Calculated properties

| crystal | space group | system | theory | net spin moment [μB per atom] |
|---|---|---|---|---|
| Fr2MnI2Cl4 | I4/mmm | +1% biaxial strain in the (001) plane | r2SCAN+rVV10 | 0.33 |
| hafnium zirconium chromium nitride (HfZrCrN3) | C2 | - | r2SCAN+rVV10 | 0.43 |